r²SCAN+rVV10+SOC gives YLuZnIn (space group I4/mmm) an average volume per atom of 23 Å3/atom.

r²SCAN0 gives chalcopyrite MgGeSb2 a calculated energy gap of 1.7 eV.